{"formula": "Au adatom on Au(111), ε_biax = +3%", "xc": "r²SCAN+rVV10", "adatom–Au bond length (shortest) at the most stable site [Å]": 2.66, "adatom z coordinate at its ground-state site, with the clean surface's topmost atom at z = 0 [Å]": 1.81, "Bader charge at the lowest-energy site [e]": -0.11, "unsigned Hirshfeld spin moment of the adatom in its ground-state adsorption site [μB]": 0.00, "energy in the hcp hollow less that in the fcc hollow [eV]": 0.080}